Calculated properties

GGA-PBEsol gives a thin (100)-oriented layer of BeTl2SiTe4 (about 8 Å thick (on the ordered crystal's own axes)) an electron affinity χ of 4.80 eV.